Compound & Symmetry & Theory & Remark & Result \\
\hline
GaSb–25% AlSb solid solution with 10^20.53 cm⁻³ Zn doping, grown at 700 °C (anion share 1) & - & VASP (PBEsol with hybrid band edges) & in holes, at the solubility limit & log10 of the maximum achievable doping in cm⁻³ 20.38 \\
orthorhombic rubidium tin oxide Rb₂Sn₂O₃ & Imma, #74 & r2SCAN & - & magnetization M 0.00 μB per atom \\